Computed values

Q: What does LAK on r²SCAN geometries give for F-substituted anatase TiO2 (I41/amd) ([F] = 9.1×10²⁰ cm⁻³, 1.56% of O sites) (periodic array of neutral dopants, at the undoped r2SCAN lattice, no spin-orbit coupling) (remark: the same calculation in HSE06 missed its lab check)?
A: The calculated doping-induced change in the separation of the host-like conduction and valence band edges is 0.071 eV.